Computed values

Compound & System & Method & Remark & Result \\
\hline
two parallel MoSi$_{2}$N$_{4}$ layers sliding from AbBcBbA BcCaCcB to AbBcBbA CaAbAaC registry & at -2% biaxial strain, sites lettered from the bottom, anions in capitals & rev-vdW-DF2 & not checked against measurements & lattice constant (fixed at the monolayer value under this strain) 2.845 Å; change in the electrostatic potential jump, upper minus lower vacuum -214.7 mV; switchable 2D polarization (half the absolute change in out-of-plane dipole moment per unit area) 0.950 pC/m; max. interlayer shear stress 419 MPa; C$_{11}$ (2D, monolayer) 604.7 N/m; C$_{12}$ (2D, monolayer) 191.9 N/m \\
single-layer CuGaP$_{2}$Se$_{6}$ with the CuInP$_{2}$S$_{6}$ structure & relaxed from a polar start, dipole pointing up & r2SCAN & not checked against measurements; another form is lower than the polar one & lattice constant 6.348 Å; geometric thickness (between the outermost planes of atomic centers) 3.42 Å; perpendicular 2D polarization P$_{⊥}$ (positive from bottom to top) 3.23 pC/m; V(top vacuum) − V(bottom vacuum) 0.365 V \\